First-principles data

formula; system; method; remark; net Ir growth per cycle (100 °C) [atoms/nm²]; net Ir growth per cycle (200 °C) [atoms/nm²]
thermal ALD of Ir on Ir(111) from IrCp(CO)2, then O2, then NH3; doses: 10 Pa for 2 s then 100 Pa for 10 s then 100 Pa for 10 s, with 5 s purges; a mean-field microkinetic model on r2SCAN+rVV10//rev-vdW-DF2 (worse than guessing on published processes); "this model missed its lab check; the precursor already loosens a ligand as it lands; the model has no sink for the precursor's carbon, so any that stays limits growth; no growth of Ir, with solid C favoured; that may be false, as this functional puts deposition too far uphill"; 0.00; 0.015